{"compound": "TlAg2CaCl8", "space_group": "P2/m, No. 10", "method": "r2SCAN+rVV10", "EFG tensor eigenvalue Vzz for Tl [×10²¹ V/m²]": 13.7, "η of the EFG at Tl": 0.16, "EFG tensor eigenvalue Vzz for Ag [×10²¹ V/m²]": -3.13, "η of the EFG at Ag": 0.83, "EFG tensor eigenvalue Vzz for Ca [×10²¹ V/m²]": -0.70, "η of the EFG at Ca": 0.96}
{"compound": "LaBN", "space_group": "Cmcm", "method": "r2SCAN meta-GGA", "450 nm reflectance [%]": 25, "550 nm reflectance [%]": 31, "633 nm reflectance [%]": 36, "650 nm reflectance [%]": 37}
{"compound": "CaAu5In", "space_group": "I-4m2, No. 119", "method": "r2SCAN meta-GGA", "interband ε2 at 0.5 eV": 56, "interband ε2 at 0.75 eV": 59, "interband ε2 at 1 eV": 42, "interband ε2 at 1.25 eV": 30, "interband ε2 at 1.5 eV": 26, "interband ε2 at 2 eV": 21}
{"compound": "indium niobate", "space_group": "Pnc2, No. 30", "method": "r2SCAN meta-GGA", "average electron effective mass [m0]": 3.10}